tetragonal K4TlF5 in I4 was studied in r2SCAN meta-GGA, where its mean electron mass equals 1.06 electron masses.
Cd5S4Te in R3m was studied in r2SCAN meta-GGA (remark: doubtful: the gap is so narrow that the bands may be inverted), where its mean electron mass equals 0.11 electron masses.
monoclinic ZnCd5S4Se2 in Cm was studied in AM05, where its mean electron mass equals 0.11 electron masses.
Within r2SCAN meta-GGA, cubic KLaSi2O6 in Fm-3m is found to have a mean electron mass of 0.33 electron masses.
Within TASK, monoclinic Tl2HfBr2I4 in C2/m is found to have a mean electron mass of 1.28 electron masses.
tetragonal Sc3In2N5 in I4/mmm was studied in DFT-LDA (remark: doubtful: the gap is so narrow that the bands may be inverted), where its mean electron mass equals 0.27 electron masses.
Within DFT (PBEsol), MgPSe2Br in C2/m is found to have a mean electron mass of 0.32 electron masses.
orthorhombic Al3InO4 in Amm2 was studied in DFT (PBEsol), where its mean electron mass equals 0.99 electron masses.
Within DFT (PBEsol), K2SrOsO6 in Fm-3m is found to have a mean electron mass of 0.79 electron masses.
rhombohedral Al8PAs7 in R3m was studied in r2SCAN meta-GGA, where its mean electron mass equals 0.32 electron masses.
HfMo2O8 in P-3m1 was studied in rVV10 (remark: doubtful: it relaxed to a cell whose proportions differ from the given one's by over 8%), where its mean electron mass equals 0.93 electron masses.
cubic Sc5AgSe8 in F-43m was studied in SCAN+rVV10, where its mean electron mass equals 0.63 electron masses.
Within r²SCAN+rVV10, rhombohedral NiHgF6 in R-3 is found to have a mean electron mass of 3.22 electron masses.
MnCr2S4 in P-1 was studied in HSE06 hybrid DFT (remark: doubtful), where its mean electron mass equals 0.79 electron masses.
CsGaSe2 in C2/c was studied in HSE06 hybrid DFT (remark: doubtful), where its mean electron mass equals 0.28 electron masses.
Within r2SCAN meta-GGA, tetragonal Sr4ZnO5 in I4 is found to have a mean electron mass of 0.40 electron masses.